Calculated properties

PBEsol predicts that Ni<sub>5</sub>AuSn<sub>6</sub> (space group R-3) (-2.25% (0001) biaxial strain, out-of-plane dimension fixed) has a density of states within about 0.4 eV of the Fermi level of 0.453 states/eV per atom, an energy relative to the unstrained cell of 15.91 meV/atom and a mean in-plane stress, positive in tension of -6.841 GPa.
PBEsol gives ZrNb<sub>2</sub>Pd<sub>3</sub>Zn<sub>6</sub> (space group Imm2) a density of states within about 0.4 eV of the Fermi level of 0.392 states/eV per atom, a shear modulus (Hill average) of 33.73 GPa, a Young's modulus (Hill average) of 94.36 GPa, a Poisson's ratio (Hill average) of 0.399, a longitudinal speed of sound in a polycrystal of 4.706 km/s and a transverse speed of sound in a polycrystal of 1.931 km/s.
PBEsol gives L10 PtMn (+0.8% strain applied along the [001] axis) (remark: doubtful: the run may have ended in a false, metastable or unconverged electronic or spin state) a density of states within about 0.4 eV of the Fermi level of 0.634 states/eV per atom, a highest zone-centre vibration of the computed cell of 233.4 cm⁻¹ and a largest spin moment on one atom of 3.496 μB. In the lab, unstrained PtMn (tetragonal, P4/mmm) shows an ordered moment of 4.3 μB (for Mn, 290 K).
LDA (VWN) gives 4Hb-TaS<sub>2</sub> (space group P6<sub>3</sub>/mmc) a density of states within about 0.4 eV of the Fermi level of 0.528 states/eV per atom.
rVV10 gives CrNiP (space group P-62m) a density of states within about 0.4 eV of the Fermi level of 0.824 states/eV per atom, a spin polarisation near the Fermi level of 13.94 % and a largest spin moment on one atom of 2.281 μB.
r²SCAN predicts that SrY<sub>2</sub>Al<sub>9</sub> (space group R-3m) (using the LaY<sub>2</sub>Al<sub>9</sub> cell parameters) has a density of states within about 0.4 eV of the Fermi level of 0.432 states/eV per atom.
r²SCAN+SOC predicts that TiZr<sub>3</sub>Nb<sub>2</sub>N<sub>6</sub> (space group P-6m2) has a density of states within about 0.4 eV of the Fermi level of 0.383 states/eV per atom.
WC gives Y<sub>3</sub>ZnIn<sub>2</sub> (space group P4/mmm) a density of states within about 0.4 eV of the Fermi level of 0.635 states/eV per atom.
OFR2 gives Hf<sub>3</sub>TiGa<sub>4</sub>Sb<sub>4</sub> (space group I4mm) a density of states within about 0.4 eV of the Fermi level of 0.723 states/eV per atom and an energy of mixing from TiGaSb and HfGaSb in the P4/nmm structure of 7.140 meV/atom.
r²SCAN gives Co<sub>5</sub>Al<sub>2</sub>In (space group I4/mmm) a density of states within about 0.4 eV of the Fermi level of 0.470 states/eV per atom, a spin polarisation near the Fermi level of -16.98 %, a highest zone-centre vibration of the computed cell of 349.3 cm⁻¹ and a largest spin moment on one atom of 2.192 μB.
PBEsol predicts that TiIrRhPt (space group Pmmm) has a density of states within about 0.4 eV of the Fermi level of 0.547 states/eV per atom, a highest zone-centre vibration of the computed cell of 253.6 cm⁻¹ and an energy of mixing from TiIrPt2 and TiIrRh2 in the P4/mmm structure of -39.99 meV/atom.
WC gives Ta<sub>3</sub>AgAu<sub>2</sub> (space group C2/m) a density of states within about 0.4 eV of the Fermi level of 0.792 states/eV per atom.